Calculated properties

formula	space group	case	theory	remark	result	expt.
Rb16K7AgRh8Cl48	P-3m1	-	HSEsol	-	theoretical band gap Eg 3.47 eV	-
FeCaSiO4	No. 62	-	r²SCAN+U	-	cell volume per atom 12.5 Å3/atom	-
HfMn3	P3m1	-	DFT-PBEsol	-	theoretical band gap Eg 0.00 eV	-
Co2ErSi2 (105)	No. 139	non-spin-polarized	DFT-r2SCAN	-	work function 3.96 eV	-
Rh2Sn	Pnma	-	DFT-r2SCAN	the magnetic order is undecided	magnetic moment per atom 0.11 Bohr magnetons per atom	-
Ga (001)	No. 64	-	DFT-r2SCAN	-	surface energy per unit area 0.76 J/m2	Ga (Cmce): mean surface energy 0.77 J/m² (293 K)
Hf5Sn2	Cmcm	(010) surface	the study of adsorption in HSE06 (starting from r²SCAN's structures)	-	H adsorption energy (HSE06) -0.312 eV	-
Ta5C4	I4/m	-	DFT-r2SCAN	-	ρ 14.53 g/cm³; formation energy with respect to competing phases 24 meV/atom; E_coh 8.46 eV/atom; N(EF) 0.31 per eV per atom	-
Ti3GaN	Pm-3m	(100) surface	DFT-r2SCAN	on the TiGa side of (100), O next to Ti, H to Ga and Ti	Ea(H2O* dissociation, r2SCAN) 0.67 eV; dissociative chemisorption energy of H2O with fragments on neighbouring sites at the r²SCAN level -1.67 eV; r2SCAN saddle-point energy for H2O dissociation -0.327 eV	-
Sb2S	P-3m1	-	r²SCAN+rVV10	-	cell volume per atom 27.4 Å3/atom	-
In2Sc3Te6	No. 12	point defect S_{i}	r²SCAN+rVV10	with the framework broken	binding energy of a single interstitial S atom 0.31 eV	-
BiAl2P	No. 122	point defect Au_{Al}	the study of a defect (r²SCAN+rVV10, against HSE06's band edges)	-	energy of formation of the defect with the Fermi energy at the gap centre, in the growth limit that favours it 2.93 eV	-